Calculated properties

According to r²SCAN+rVV10, one H2 molecule in amorphous organosilicate dielectric (SiCOH) averaging 0.67 methyl groups per silicon atom (simulated as Si₂₇C₁₈O₄₅H₅₄) (TS at the bottleneck of a single cell, center 1.58 Å from the nearest atom of the guest-free glass, closest contact d(H···H) = 2.11 Å) (remark: the glass is a bond-switching model) has a harmonic vibrational frequency of the guest's highest mode with the glass atoms frozen of 4390 cm^-1, a 2nd highest harmonic frequency of the guest (host atoms fixed) of 400 cm^-1, a 3rd highest harmonic frequency of the guest (host atoms fixed) of 290 cm^-1, a harmonic vibrational frequency of the guest's 4th highest mode with the glass atoms frozen of 250 cm^-1 and a harmonic vibrational frequency of the guest's 5th highest mode with the glass atoms frozen of 190 cm^-1.

According to r²SCAN+rVV10, one HF molecule in low-density amorphous SiO₂ network (transition-state structure in the ring of 11 Si and 11 O forming one cell's limiting constriction, whose centre lies 2.4 Å from the nearest atom of the undistorted network, shortest contact 1.67 Å from guest H to host O) (remark: the glass is a bond-switching model; one of the path's saddles is unconfirmed, so the barrier may be too low) has a harmonic vibrational frequency of the guest's highest mode with the glass atoms frozen of 3630 cm^-1, a 2nd highest harmonic frequency of the guest (host atoms fixed) of 740 cm^-1, a 3rd highest harmonic frequency of the guest (host atoms fixed) of 590 cm^-1, a harmonic vibrational frequency of the guest's 4th highest mode with the glass atoms frozen of 230 cm^-1 and a harmonic vibrational frequency of the guest's 5th highest mode with the glass atoms frozen of 130 cm^-1.

At the r²SCAN+rVV10 level, one CO molecule in amorphous SiC:H dielectric whose H atomic fraction is 42% (represented by Si₄₀C₄₄H₆₀) (energetically preferred site in one glass model, centered 2.84 Å from the nearest atom of the unperturbed network, closest approach O–H at 2.60 Å, guest at rest) (remark: the glass is a bond-switching model; for the intact gas, which may also react with the glass) shows a harmonic vibrational frequency of the guest's highest mode with the glass atoms frozen of 2160 cm^-1, a 2nd highest harmonic frequency of the guest (host atoms fixed) of 120 cm^-1, a 3rd highest harmonic frequency of the guest (host atoms fixed) of 70 cm^-1, a harmonic vibrational frequency of the guest's 4th highest mode with the glass atoms frozen of 70 cm^-1, a harmonic vibrational frequency of the guest's 5th highest mode with the glass atoms frozen of 50 cm^-1 and a harmonic vibrational frequency of the guest's 6th highest mode with the glass atoms frozen of 50 cm^-1.

At the r²SCAN+rVV10 level, one Kr atom in FSG dielectric (SiOF) with [F] = 7 at.% (Si₃₆F₈O₆₈) (energetically preferred site in one glass model, centered 3.19 Å from the nearest atom of the unperturbed network, closest approach Kr–O at 3.27 Å, guest at rest) (remark: the glass is a bond-switching model) shows a harmonic vibrational frequency of the guest's highest mode with the glass atoms frozen of 60 cm^-1, a 2nd highest harmonic frequency of the guest (host atoms fixed) of 50 cm^-1 and a 3rd highest harmonic frequency of the guest (host atoms fixed) of 40 cm^-1.